Computed values

silver aluminum gallium sulfide Ag₂AlGaS₄ in I4̄, no. 82 by PBEsol+D3(BJ) -> formation energy per atom -0.69 eV atom⁻¹